Relaxed structures from a DFT study of these cases:
- a 2-atom Rh cluster on hydroxylated monoclinic HfO2(-111), with 2.3 terminal OH and 2.3 bridging OH per nm²
- a single Rh adatom on hydroxylated monoclinic HfO2(-111), with 2.3 terminal OH and 2.3 bridging OH per nm²
- a 3-atom Rh cluster on hydroxylated monoclinic HfO2(-111), with 2.3 terminal OH and 2.3 bridging OH per nm²
- a 4-atom Rh cluster on hydroxylated monoclinic HfO2(-111), with 2.3 terminal OH and 2.3 bridging OH per nm²
- a 5-atom Rh cluster on hydroxylated monoclinic HfO2(-111), with 2.3 terminal OH and 2.3 bridging OH per nm²
- a 6-atom Rh cluster on hydroxylated monoclinic HfO2(-111), with 2.3 terminal OH and 2.3 bridging OH per nm²

They can include metastable forms and reference structures, such as a clean host or a free molecule. Learned potentials proposed many of the starting structures, and made any amorphous part.

A slab (H12Hf36O78Rh, net moment 1 μB), relaxed in PBEsol with the first 45 atoms held:
127
Lattice="11.8704 0 0 -4.9449 11.0328 0 0 0 29.8" pbc="T T F"
H 5.752 0.768 2.002
H 0.146 4.445 2.002
H 6.412 8.123 2.002
O 6.536 0.736 2.554
O 0.931 4.414 2.554
O 7.197 8.091 2.554
H 7.313 2.318 2.788
H 1.708 5.995 2.788
H -3.897 9.673 2.788
O 7.826 3.063 3.194
O 2.221 6.74 3.194
O -3.384 10.418 3.194
O 10.59 0.437 3.717
O 4.985 4.115 3.717
O -0.62 7.792 3.717
O 4.18 0.523 3.891
O -1.425 4.201 3.891
O 4.84 7.878 3.891
O 1.743 1.993 4.308
Hf 9.5 2.306 4.263
O 8.008 5.67 4.308
Hf 3.895 5.984 4.263
O 2.403 9.348 4.308
Hf -1.71 9.662 4.263
Hf 6.26 0.164 4.484
O 8.253 0.694 4.527
Hf 3.756 2.563 4.467
Hf 0.655 3.842 4.484
O 2.648 4.372 4.527
Hf -1.849 6.241 4.467
Hf 6.92 7.519 4.484
O -2.957 8.05 4.527
Hf 4.416 9.918 4.467
Hf 0.508 0.409 4.787
Hf 6.773 4.087 4.787
Hf 1.168 7.764 4.787
O 5.818 2.115 5.187
O 0.212 5.793 5.187
O 6.478 9.47 5.187
O -0.556 2.245 5.378
O 5.71 5.923 5.378
O 0.105 9.6 5.378
O 8.502 3.201 5.728
O 2.897 6.879 5.728
O -2.708 10.556 5.728
O 3.713 2.785 6.432
O -1.899 6.457 6.431
O 4.356 10.138 6.436
O 6.623 0.163 6.798
O 1.012 3.824 6.795
O 7.271 7.517 6.78
O 0.205 0.299 6.94
O 6.466 3.975 6.944
O 0.874 7.66 6.937
Hf 5.497 1.976 7.289
Hf -0.114 5.65 7.287
Hf 6.145 9.333 7.283
Hf 6.006 5.962 7.547
Hf 0.395 9.645 7.539
O 4.218 0.41 7.566
Hf -0.275 2.28 7.574
O -1.378 4.091 7.586
O 4.875 7.766 7.596
O 9.617 1.687 7.684
O 4.028 5.349 7.72
Hf 2.905 7.165 7.75
O -1.573 9.044 7.703
Hf -2.703 10.853 7.749
Hf 8.509 3.516 7.754
Hf 8.358 0.139 8.011
Hf 2.751 3.785 7.989
Hf -2.85 7.481 7.981
O 8.026 5.497 8.335
O 1.77 1.792 8.352
O 2.426 9.15 8.357
O 7.238 1.969 8.544
O 1.624 5.627 8.511
O -3.979 9.31 8.504
O -1.045 6.682 8.84
O 5.19 10.343 8.842
O 4.506 2.9 8.861
O -0.294 2.489 9.602
O 5.998 6.276 9.571
O 0.421 10.005 9.568
O 8.887 3.59 9.868
O 3.176 7.212 9.926
O -2.388 10.871 9.92
O 8.005 0.002 10.123
O 2.414 3.666 10.081
O -3.151 7.358 10.067
Hf 1.448 1.675 10.504
Hf 7.721 5.389 10.531
Hf 2.159 9.058 10.482
O 6.442 3.808 10.748
Hf 7.656 2.05 10.81
Hf 4.478 3.212 10.806
O -0.046 5.091 10.79
Hf 1.974 5.601 10.791
Hf -1.093 6.923 10.798
O 6.271 8.744 10.763
Hf -3.611 9.287 10.799
Hf 5.157 10.548 10.798
O 0.257 0.074 11.024
O 5.691 1.421 11.02
Hf 5.007 7.151 11.04
O 0.904 7.471 11.024
Hf -0.591 10.86 11.041
Hf -1.264 3.457 11.146
O 9.677 1.483 11.344
O 4.045 5.244 11.399
O -1.527 8.956 11.448
O 3.265 1.656 11.545
O 3.925 9.011 11.567
O -2.362 5.517 11.7
O 0.473 2.712 12.096
O 6.654 6.418 12.116
O 1.012 9.951 12.14
H 0.989 3.5 12.488
H 7.202 7.208 12.487
H 0.703 9.174 12.641
O 1.71 4.969 12.718
O 7.978 8.585 12.707
Rh 8.628 4.091 12.821
O 7.749 2.307 12.969
H 2.539 4.904 13.22
H -3.073 8.503 13.221
H 8.44 1.697 13.295

A slab (H12Hf36O78Rh, net moment 1 μB), relaxed in rev-vdW-DF2 with the first 45 atoms held:
127
Lattice="11.8704 0 0 -4.9449 11.0328 0 0 0 29.8" pbc="T T F"
H 5.752 0.768 2.002
H 0.146 4.445 2.002
H 6.412 8.123 2.002
O 6.536 0.736 2.554
O 0.931 4.414 2.554
O 7.197 8.091 2.554
H 7.313 2.318 2.788
H 1.708 5.995 2.788
H -3.897 9.673 2.788
O 7.826 3.063 3.194
O 2.221 6.74 3.194
O -3.384 10.418 3.194
O 10.59 0.437 3.717
O 4.985 4.115 3.717
O -0.62 7.792 3.717
O 4.18 0.523 3.891
O -1.425 4.201 3.891
O 4.84 7.878 3.891
O 1.743 1.993 4.308
Hf 9.5 2.306 4.263
O 8.008 5.67 4.308
Hf 3.895 5.984 4.263
O 2.403 9.348 4.308
Hf -1.71 9.662 4.263
Hf 6.26 0.164 4.484
O 8.253 0.694 4.527
Hf 3.756 2.563 4.467
Hf 0.655 3.842 4.484
O 2.648 4.372 4.527
Hf -1.849 6.241 4.467
Hf 6.92 7.519 4.484
O -2.957 8.05 4.527
Hf 4.416 9.918 4.467
Hf 0.508 0.409 4.787
Hf 6.773 4.087 4.787
Hf 1.168 7.764 4.787
O 5.818 2.115 5.187
O 0.212 5.793 5.187
O 6.478 9.47 5.187
O -0.556 2.245 5.378
O 5.71 5.923 5.378
O 0.105 9.6 5.378
O 8.502 3.201 5.728
O 2.897 6.879 5.728
O -2.708 10.556 5.728
O 3.706 2.781 6.448
O -1.906 6.452 6.447
O 4.351 10.132 6.451
O 6.625 0.161 6.814
O 1.015 3.821 6.81
O 7.275 7.511 6.795
O 0.201 0.296 6.958
O 6.464 3.97 6.964
O 0.87 7.655 6.955
Hf 5.495 1.978 7.312
Hf -0.113 5.653 7.309
Hf 6.147 9.334 7.304
O 4.218 0.408 7.598
Hf -0.275 2.275 7.604
O -1.379 4.089 7.621
Hf 6.005 5.957 7.574
O 4.875 7.763 7.626
Hf 0.393 9.638 7.566
O 9.615 1.679 7.699
O 4.026 5.34 7.732
O -1.577 9.034 7.711
Hf 8.51 3.509 7.774
Hf 2.902 7.157 7.769
Hf -2.706 10.844 7.768
Hf 8.357 0.124 8.038
Hf 2.747 3.776 8.022
Hf -2.854 7.47 8.014
O 1.773 1.785 8.385
O 8.03 5.489 8.371
O 2.428 9.143 8.387
O 1.62 5.62 8.547
O -3.984 9.303 8.538
O 7.234 1.963 8.582
O 4.51 2.901 8.903
O -1.04 6.68 8.882
O 5.195 10.338 8.882
O -0.299 2.475 9.646
O 5.99 6.251 9.614
O 0.406 9.969 9.615
O 8.885 3.584 9.918
O 3.182 7.199 9.962
O -2.387 10.859 9.959
O 2.407 3.652 10.137
O -3.156 7.348 10.121
O 3.053 11.018 10.165
Hf 2.157 9.044 10.53
Hf 1.451 1.66 10.552
Hf 7.725 5.375 10.58
O 6.443 3.796 10.814
O -0.046 5.07 10.836
O 6.269 8.721 10.806
Hf 7.65 2.025 10.861
Hf 4.476 3.197 10.864
Hf 1.971 5.589 10.865
Hf -1.092 6.914 10.855
Hf -3.614 9.273 10.873
Hf 5.156 10.535 10.852
O 5.681 1.399 11.046
O 0.253 0.064 11.082
Hf 4.998 7.133 11.097
O 0.906 7.461 11.081
Hf -0.596 10.839 11.105
Hf -1.272 3.444 11.21
O 9.67 1.468 11.4
O 4.046 5.227 11.465
O -1.528 8.941 11.517
O 3.256 1.638 11.626
O 3.919 8.993 11.643
O -2.363 5.505 11.767
O 0.464 2.678 12.175
O 6.647 6.387 12.191
O 1.04 9.965 12.211
H 0.97 3.432 12.601
H 7.179 7.151 12.589
O 1.702 5.031 12.817
O 7.967 8.635 12.805
H 0.787 9.225 12.79
Rh 8.641 4.071 12.926
O 7.694 2.279 13.027
H 8.328 1.635 13.398
H 2.511 4.987 13.352
H -3.105 8.584 13.354

A slab (H12Hf36O78Rh2, net moment 2 μB), relaxed in r2SCAN+rVV10 with the first 45 atoms held:
128
Lattice="11.8704 0 0 -4.9449 11.0328 0 0 0 29.8" pbc="T T F"
H 5.752 0.768 2.002
H 0.146 4.445 2.002
H 6.412 8.123 2.002
O 6.536 0.736 2.554
O 0.931 4.414 2.554
O 7.197 8.091 2.554
H 7.313 2.318 2.788
H 1.708 5.995 2.788
H -3.897 9.673 2.788
O 7.826 3.063 3.194
O 2.221 6.74 3.194
O -3.384 10.418 3.194
O 10.59 0.437 3.717
O 4.985 4.115 3.717
O -0.62 7.792 3.717
O 4.18 0.523 3.891
O -1.425 4.201 3.891
O 4.84 7.878 3.891
O 1.743 1.993 4.308
Hf 9.5 2.306 4.263
O 8.008 5.67 4.308
Hf 3.895 5.984 4.263
O 2.403 9.348 4.308
Hf -1.71 9.662 4.263
Hf 6.26 0.164 4.484
O 8.253 0.694 4.527
Hf 3.756 2.563 4.467
Hf 0.655 3.842 4.484
O 2.648 4.372 4.527
Hf -1.849 6.241 4.467
Hf 6.92 7.519 4.484
O -2.957 8.05 4.527
Hf 4.416 9.918 4.467
Hf 0.508 0.409 4.787
Hf 6.773 4.087 4.787
Hf 1.168 7.764 4.787
O 5.818 2.115 5.187
O 0.212 5.793 5.187
O 6.478 9.47 5.187
O -0.556 2.245 5.378
O 5.71 5.923 5.378
O 0.105 9.6 5.378
O 8.502 3.201 5.728
O 2.897 6.879 5.728
O -2.708 10.556 5.728
O 3.698 2.761 6.434
O -1.902 6.455 6.434
O 4.35 10.111 6.434
O 6.613 0.143 6.79
O 1.008 3.83 6.785
O 7.271 7.511 6.798
O 0.207 0.298 6.941
O 6.469 3.974 6.943
O 0.866 7.656 6.941
Hf 5.497 1.976 7.296
Hf -0.114 5.659 7.296
Hf 6.139 9.34 7.312
Hf -0.269 2.279 7.542
O 4.229 0.411 7.627
O -1.383 4.094 7.604
Hf 5.998 5.955 7.557
O 4.885 7.761 7.632
Hf 0.393 9.631 7.553
O 9.627 1.682 7.675
Hf 8.513 3.49 7.746
O 4.018 5.361 7.675
O -1.587 9.038 7.671
Hf -2.694 10.854 7.745
Hf 2.907 7.175 7.756
Hf 8.369 0.109 7.995
Hf 2.757 3.8 7.979
Hf -2.85 7.473 7.983
O 1.773 1.799 8.346
O 8.052 5.477 8.334
O 2.423 9.15 8.37
O 7.238 1.946 8.508
O 1.629 5.634 8.504
O -3.966 9.313 8.523
O 4.546 3.005 8.843
O 5.195 10.351 8.84
O -1.06 6.689 8.853
O -0.274 2.572 9.565
O 5.992 6.154 9.592
O 0.359 9.854 9.599
O 8.803 3.531 9.912
O 3.186 7.204 9.942
O -2.395 10.878 9.915
O 2.423 3.666 10.077
O -3.189 7.342 10.097
O 3.071 11.01 10.102
Hf 1.476 1.705 10.489
Hf 7.748 5.335 10.481
Hf 2.124 9.04 10.531
O 5.583 1.378 10.736
O -0.013 5.087 10.732
O 6.248 8.695 10.66
Hf 7.573 1.928 10.814
Hf 4.489 3.203 10.805
Hf 1.97 5.609 10.808
Hf -1.122 6.899 10.818
Hf -3.626 9.309 10.759
Hf 5.139 10.671 10.844
O 0.243 0.121 10.881
Hf -1.257 3.491 11.032
O 6.504 3.747 10.991
O 0.885 7.46 11.021
Hf 4.982 7.081 11.075
Hf -0.605 10.822 11.051
O 9.658 1.615 11.392
O 4.042 5.218 11.417
O -1.631 8.933 11.447
O 3.256 1.662 11.572
O -2.337 5.345 11.572
O 3.893 8.998 11.643
O 0.416 2.715 12.084
O 6.714 6.253 12.09
O 1.057 10.062 12.112
H 0.928 3.455 12.504
H 1.579 10.806 12.521
O 7.314 1.293 12.722
O 1.678 5.017 12.73
H 7.185 6.849 12.688
O 7.763 8.978 12.833
Rh 5.708 9.063 12.754
H 8.088 1.151 13.28
H 2.455 4.992 13.295
H -3.6 9.192 13.618
Rh 4.933 9.951 14.85

A slab (H12Hf36O78Rh2, net moment 2 μB), relaxed in r2SCAN+rVV10 with the first 45 atoms held:
128
Lattice="11.8704 0 0 -4.9449 11.0328 0 0 0 29.8" pbc="T T F"
H 5.752 0.768 2.002
H 0.146 4.445 2.002
H 6.412 8.123 2.002
O 6.536 0.736 2.554
O 0.931 4.414 2.554
O 7.197 8.091 2.554
H 7.313 2.318 2.788
H 1.708 5.995 2.788
H -3.897 9.673 2.788
O 7.826 3.063 3.194
O 2.221 6.74 3.194
O -3.384 10.418 3.194
O 10.59 0.437 3.717
O 4.985 4.115 3.717
O -0.62 7.792 3.717
O 4.18 0.523 3.891
O -1.425 4.201 3.891
O 4.84 7.878 3.891
O 1.743 1.993 4.308
Hf 9.5 2.306 4.263
O 8.008 5.67 4.308
Hf 3.895 5.984 4.263
O 2.403 9.348 4.308
Hf -1.71 9.662 4.263
Hf 6.26 0.164 4.484
O 8.253 0.694 4.527
Hf 3.756 2.563 4.467
Hf 0.655 3.842 4.484
O 2.648 4.372 4.527
Hf -1.849 6.241 4.467
Hf 6.92 7.519 4.484
O -2.957 8.05 4.527
Hf 4.416 9.918 4.467
Hf 0.508 0.409 4.787
Hf 6.773 4.087 4.787
Hf 1.168 7.764 4.787
O 5.818 2.115 5.187
O 0.212 5.793 5.187
O 6.478 9.47 5.187
O -0.556 2.245 5.378
O 5.71 5.923 5.378
O 0.105 9.6 5.378
O 8.502 3.201 5.728
O 2.897 6.879 5.728
O -2.708 10.556 5.728
O 3.72 2.787 6.437
O -1.909 6.441 6.429
O 4.348 10.125 6.436
O 6.624 0.165 6.804
O 1.015 3.832 6.799
O 7.26 7.505 6.781
O 0.197 0.297 6.936
O 6.462 3.975 6.949
O 0.872 7.655 6.944
Hf 5.505 1.984 7.301
Hf -0.134 5.66 7.311
Hf 6.144 9.332 7.284
Hf 0.393 9.64 7.542
O 4.231 0.413 7.585
Hf -0.277 2.272 7.556
O -1.373 4.083 7.596
Hf 6.003 5.952 7.564
O 4.878 7.759 7.631
O 9.612 1.685 7.68
O 4.014 5.345 7.711
Hf 2.908 7.164 7.748
O -1.572 9.04 7.683
Hf -2.694 10.845 7.734
Hf 8.514 3.523 7.765
Hf 8.355 0.14 8.013
Hf 2.748 3.774 7.983
Hf -2.851 7.475 7.971
O 1.803 1.789 8.31
O 8.024 5.496 8.35
O 2.426 9.145 8.361
O 1.612 5.623 8.546
O -3.98 9.319 8.484
O 7.238 1.983 8.558
O -1.069 6.682 8.846
O 5.182 10.339 8.834
O 4.516 2.919 8.886
O -0.267 2.405 9.579
O 5.973 6.195 9.606
O 0.402 9.972 9.584
O 8.911 3.606 9.888
O 3.173 7.184 9.919
O -2.382 10.872 9.899
O -3.188 7.38 10.041
O 2.383 3.646 10.093
O 3.057 11.029 10.124
Hf 1.49 1.626 10.447
Hf 2.142 9.042 10.482
Hf 7.759 5.414 10.579
Hf 1.928 5.595 10.749
O 6.241 8.701 10.729
Hf 4.489 3.222 10.831
O -0.151 5.037 10.757
Hf -1.137 7.028 10.842
Hf -3.642 9.286 10.802
Hf 5.146 10.505 10.788
Hf 7.66 2.061 10.858
O 6.461 3.824 10.855
O 0.895 7.46 10.941
O 0.242 0.047 10.972
O 5.691 1.435 11.029
Hf 4.977 7.125 11.043
Hf -0.589 10.864 11.05
Hf -1.261 3.269 11.173
O 9.672 1.41 11.382
O -1.554 9.004 11.437
O 3.278 1.647 11.546
O 3.932 5.235 11.45
O 3.899 8.988 11.584
O -2.523 5.913 11.944
O 0.521 2.531 12.106
O 1.045 9.973 12.137
O 6.584 6.391 12.157
H 7.123 7.131 12.548
H 1.006 3.218 12.592
O 7.938 8.675 12.718
H 1.557 10.575 12.687
Rh 8.749 4.095 12.759
O 1.466 5.141 12.805
Rh -0.697 5.305 12.91
O 7.682 2.277 12.99
H -3.134 8.561 13.241
H 8.316 1.694 13.422
H 2.126 5.274 13.491

A slab (H12Hf36O78Rh2, net moment 2 μB), relaxed in r2SCAN+rVV10 with the first 45 atoms held:
128
Lattice="11.8704 0 0 -4.9449 11.0328 0 0 0 29.8" pbc="T T F"
H 5.752 0.768 2.002
H 0.146 4.445 2.002
H 6.412 8.123 2.002
O 6.536 0.736 2.554
O 0.931 4.414 2.554
O 7.197 8.091 2.554
H 7.313 2.318 2.788
H 1.708 5.995 2.788
H -3.897 9.673 2.788
O 7.826 3.063 3.194
O 2.221 6.74 3.194
O -3.384 10.418 3.194
O 10.59 0.437 3.717
O 4.985 4.115 3.717
O -0.62 7.792 3.717
O 4.18 0.523 3.891
O -1.425 4.201 3.891
O 4.84 7.878 3.891
O 1.743 1.993 4.308
Hf 9.5 2.306 4.263
O 8.008 5.67 4.308
Hf 3.895 5.984 4.263
O 2.403 9.348 4.308
Hf -1.71 9.662 4.263
Hf 6.26 0.164 4.484
O 8.253 0.694 4.527
Hf 3.756 2.563 4.467
Hf 0.655 3.842 4.484
O 2.648 4.372 4.527
Hf -1.849 6.241 4.467
Hf 6.92 7.519 4.484
O -2.957 8.05 4.527
Hf 4.416 9.918 4.467
Hf 0.508 0.409 4.787
Hf 6.773 4.087 4.787
Hf 1.168 7.764 4.787
O 5.818 2.115 5.187
O 0.212 5.793 5.187
O 6.478 9.47 5.187
O -0.556 2.245 5.378
O 5.71 5.923 5.378
O 0.105 9.6 5.378
O 8.502 3.201 5.728
O 2.897 6.879 5.728
O -2.708 10.556 5.728
O 3.699 2.762 6.434
O -1.901 6.456 6.433
O 4.351 10.113 6.433
O 6.614 0.142 6.79
O 1.009 3.829 6.784
O 7.272 7.51 6.798
O 0.207 0.299 6.94
O 6.47 3.975 6.942
O 0.866 7.656 6.939
Hf 5.497 1.975 7.297
Hf -0.115 5.658 7.296
Hf 6.138 9.339 7.312
Hf -0.269 2.279 7.541
O 4.229 0.411 7.622
O -1.383 4.094 7.599
Hf 5.998 5.954 7.556
O 4.885 7.76 7.63
Hf 0.394 9.63 7.553
O 9.628 1.68 7.679
Hf 8.513 3.49 7.746
O 4.018 5.36 7.676
O -1.586 9.038 7.673
Hf -2.694 10.854 7.745
Hf 2.906 7.175 7.755
Hf 8.368 0.109 7.996
Hf 2.757 3.8 7.978
Hf -2.849 7.473 7.983
O 1.774 1.797 8.346
O 8.052 5.476 8.335
O 2.422 9.148 8.37
O 7.238 1.946 8.507
O 1.629 5.635 8.503
O -3.966 9.313 8.522
O 4.547 3.003 8.844
O 5.192 10.344 8.842
O -1.06 6.687 8.853
O -0.271 2.578 9.562
O 5.99 6.15 9.591
O 0.359 9.855 9.598
O 8.805 3.531 9.912
O 3.189 7.201 9.939
O -2.391 10.876 9.913
O 2.424 3.667 10.076
O -3.187 7.342 10.095
O 3.071 11.01 10.101
Hf 1.477 1.705 10.488
Hf 7.749 5.333 10.482
Hf 2.125 9.038 10.531
O 5.584 1.377 10.741
O -0.012 5.087 10.735
O 6.255 8.686 10.664
Hf 7.576 1.927 10.816
Hf 4.491 3.203 10.806
Hf 1.972 5.608 10.808
Hf -1.121 6.899 10.817
Hf -3.623 9.309 10.758
Hf 5.141 10.673 10.845
O 0.243 0.122 10.869
Hf -1.256 3.49 11.031
O 6.506 3.745 10.993
O 0.885 7.459 11.017
Hf 4.983 7.08 11.073
Hf -0.603 10.821 11.052
O 9.66 1.615 11.389
O 4.042 5.216 11.42
O -1.631 8.931 11.448
O 3.257 1.663 11.571
O -2.336 5.345 11.571
O 3.892 8.992 11.641
O 0.417 2.712 12.083
O 6.714 6.252 12.093
O 1.06 10.06 12.111
H 0.93 3.454 12.501
H 1.585 10.81 12.513
O 7.321 1.28 12.721
O 1.678 5.016 12.731
H 7.184 6.848 12.69
O 7.766 9.006 12.838
Rh 5.711 9.08 12.755
H 8.096 1.121 13.275
H 2.455 4.99 13.295
H -3.59 9.226 13.618
Rh 4.903 10.076 14.789

A slab (H12Hf36O78Rh2), relaxed in r2SCAN+rVV10 with the first 45 atoms held:
128
Lattice="11.8704 0 0 -4.9449 11.0328 0 0 0 29.8" pbc="T T F"
H 5.752 0.768 2.002
H 0.146 4.445 2.002
H 6.412 8.123 2.002
O 6.536 0.736 2.554
O 0.931 4.414 2.554
O 7.197 8.091 2.554
H 7.313 2.318 2.788
H 1.708 5.995 2.788
H -3.897 9.673 2.788
O 7.826 3.063 3.194
O 2.221 6.74 3.194
O -3.384 10.418 3.194
O 10.59 0.437 3.717
O 4.985 4.115 3.717
O -0.62 7.792 3.717
O 4.18 0.523 3.891
O -1.425 4.201 3.891
O 4.84 7.878 3.891
O 1.743 1.993 4.308
Hf 9.5 2.306 4.263
O 8.008 5.67 4.308
Hf 3.895 5.984 4.263
O 2.403 9.348 4.308
Hf -1.71 9.662 4.263
Hf 6.26 0.164 4.484
O 8.253 0.694 4.527
Hf 3.756 2.563 4.467
Hf 0.655 3.842 4.484
O 2.648 4.372 4.527
Hf -1.849 6.241 4.467
Hf 6.92 7.519 4.484
O -2.957 8.05 4.527
Hf 4.416 9.918 4.467
Hf 0.508 0.409 4.787
Hf 6.773 4.087 4.787
Hf 1.168 7.764 4.787
O 5.818 2.115 5.187
O 0.212 5.793 5.187
O 6.478 9.47 5.187
O -0.556 2.245 5.378
O 5.71 5.923 5.378
O 0.105 9.6 5.378
O 8.502 3.201 5.728
O 2.897 6.879 5.728
O -2.708 10.556 5.728
O 3.694 2.766 6.438
O -1.884 6.454 6.422
O 4.353 10.118 6.437
O 6.612 0.153 6.798
O 1.014 3.82 6.795
O 7.26 7.526 6.774
O 0.2 0.299 6.937
O 6.449 3.965 6.947
O 0.873 7.654 6.943
Hf 5.484 1.986 7.306
Hf -0.109 5.655 7.298
Hf 6.148 9.337 7.293
Hf 0.392 9.635 7.549
O 4.221 0.412 7.624
Hf -0.276 2.277 7.561
O -1.375 4.085 7.594
Hf 5.995 5.965 7.561
O 4.88 7.767 7.628
O 9.622 1.674 7.671
Hf 8.516 3.493 7.729
O 4.021 5.355 7.706
O -1.582 9.048 7.665
Hf 2.91 7.168 7.762
Hf -2.704 10.854 7.754
Hf -2.84 7.486 7.941
Hf 8.359 0.111 7.993
Hf 2.752 3.783 8
O 8.056 5.492 8.23
O 1.743 1.788 8.37
O 2.428 9.148 8.366
O 7.242 1.957 8.52
O 1.631 5.624 8.523
O -3.984 9.315 8.507
O -1.045 6.681 8.836
O 4.505 2.961 8.864
O 5.207 10.356 8.855
O -0.316 2.515 9.616
O 6.037 6.248 9.606
O 0.367 9.88 9.588
O 8.874 3.566 9.879
O -2.431 10.861 9.923
O 3.182 7.214 9.961
O -3.143 7.354 10.007
O 2.375 3.629 10.103
O 3.072 11.007 10.095
Hf 7.782 5.365 10.391
Hf 1.433 1.658 10.525
Hf 2.124 9.04 10.52
O 6.437 3.79 10.723
O 5.587 1.391 10.794
Hf 7.59 1.948 10.772
Hf 4.42 3.194 10.843
O -0.071 5.066 10.769
Hf 1.954 5.596 10.806
Hf -1.115 6.929 10.809
O 6.25 8.723 10.775
Hf -3.645 9.245 10.798
Hf 5.141 10.554 10.817
O 0.89 7.449 11.02
Hf -0.619 10.828 11.041
O 0.236 0.056 11.059
Hf -1.294 3.455 11.092
Hf 4.977 7.138 11.109
O 4.032 5.21 11.344
O 9.643 1.536 11.409
O -1.575 8.937 11.441
O 3.219 1.625 11.594
O 3.908 9.045 11.588
O -2.373 5.494 11.704
O 0.396 2.694 12.129
O 1.053 10.059 12.12
H 0.92 3.439 12.524
H 1.541 10.8 12.542
Rh 7.512 6.275 12.639
Rh 7.052 3.782 12.652
O 1.7 5.007 12.733
O 7.248 1.471 12.809
O 8.006 8.51 12.755
O 5.626 6.955 13.086
H -3.034 8.596 13.236
H 8.093 1.375 13.262
H 2.49 4.992 13.28
H 5.818 7.805 13.507

A slab (H12Hf36O78Rh2), relaxed in r2SCAN+rVV10 with the first 45 atoms held:
128
Lattice="11.8704 0 0 -4.9449 11.0328 0 0 0 29.8" pbc="T T F"
H 5.752 0.768 2.002
H 0.146 4.445 2.002
H 6.412 8.123 2.002
O 6.536 0.736 2.554
O 0.931 4.414 2.554
O 7.197 8.091 2.554
H 7.313 2.318 2.788
H 1.708 5.995 2.788
H -3.897 9.673 2.788
O 7.826 3.063 3.194
O 2.221 6.74 3.194
O -3.384 10.418 3.194
O 10.59 0.437 3.717
O 4.985 4.115 3.717
O -0.62 7.792 3.717
O 4.18 0.523 3.891
O -1.425 4.201 3.891
O 4.84 7.878 3.891
O 1.743 1.993 4.308
Hf 9.5 2.306 4.263
O 8.008 5.67 4.308
Hf 3.895 5.984 4.263
O 2.403 9.348 4.308
Hf -1.71 9.662 4.263
Hf 6.26 0.164 4.484
O 8.253 0.694 4.527
Hf 3.756 2.563 4.467
Hf 0.655 3.842 4.484
O 2.648 4.372 4.527
Hf -1.849 6.241 4.467
Hf 6.92 7.519 4.484
O -2.957 8.05 4.527
Hf 4.416 9.918 4.467
Hf 0.508 0.409 4.787
Hf 6.773 4.087 4.787
Hf 1.168 7.764 4.787
O 5.818 2.115 5.187
O 0.212 5.793 5.187
O 6.478 9.47 5.187
O -0.556 2.245 5.378
O 5.71 5.923 5.378
O 0.105 9.6 5.378
O 8.502 3.201 5.728
O 2.897 6.879 5.728
O -2.708 10.556 5.728
O 3.708 2.781 6.429
O -1.887 6.458 6.423
O 4.347 10.123 6.442
O 6.623 0.157 6.802
O 1.016 3.822 6.792
O 7.255 7.53 6.782
O 0.197 0.296 6.935
O 0.878 7.662 6.942
O 6.448 3.969 6.953
Hf 5.501 1.98 7.294
Hf -0.116 5.655 7.299
Hf 6.136 9.341 7.293
Hf 0.394 9.641 7.544
O 4.223 0.409 7.575
Hf -0.281 2.273 7.557
O -1.37 4.084 7.572
Hf 6.001 5.967 7.578
O 4.876 7.764 7.641
O 9.616 1.677 7.664
Hf 8.513 3.505 7.738
O 4.025 5.347 7.738
O -1.574 9.047 7.684
Hf -2.697 10.857 7.74
Hf 2.908 7.165 7.763
Hf -2.839 7.482 7.946
Hf 8.354 0.136 8.023
Hf 2.742 3.779 7.983
O 8.047 5.502 8.248
O 1.763 1.787 8.342
O 2.427 9.147 8.377
O 7.242 1.966 8.545
O 1.619 5.631 8.526
O -3.985 9.323 8.507
O -1.038 6.677 8.843
O 4.468 2.873 8.853
O 5.189 10.358 8.858
O -0.3 2.462 9.6
O 6.045 6.259 9.633
O 0.397 9.976 9.584
O 8.946 3.617 9.835
O -2.403 10.861 9.909
O 3.17 7.211 9.976
O -3.122 7.367 10.006
O 7.999 0.007 10.137
O 2.37 3.647 10.083
Hf 7.762 5.34 10.424
Hf 1.459 1.653 10.494
Hf 2.148 9.062 10.503
O 6.429 3.79 10.614
O 6.243 8.724 10.75
Hf 4.468 3.212 10.787
O -0.135 5.089 10.84
Hf 1.94 5.589 10.804
Hf -1.111 6.963 10.825
Hf -3.654 9.264 10.757
Hf 5.136 10.554 10.821
Hf 7.623 2.059 10.861
O 0.248 0.058 11.028
O 5.663 1.41 11.028
O 0.887 7.473 11.031
Hf -0.614 10.852 11.049
Hf -1.264 3.385 11.13
Hf 4.976 7.146 11.128
O 4.038 5.199 11.346
O 9.663 1.497 11.381
O -1.589 8.978 11.488
O 3.246 1.643 11.555
O 3.906 9.033 11.592
O -2.411 5.769 11.952
O 0.471 2.664 12.111
O 0.996 9.968 12.16
H 0.97 3.412 12.525
Rh 7.637 6.455 12.647
Rh 8.539 4.04 12.748
O 1.716 5.034 12.74
O 7.902 8.601 12.747
H 0.742 9.229 12.723
O 7.535 2.292 12.958
O 5.636 6.944 13.1
H -3.142 8.673 13.239
H 2.527 5.012 13.257
H 6.804 2.186 13.569
H 5.723 7.777 13.58
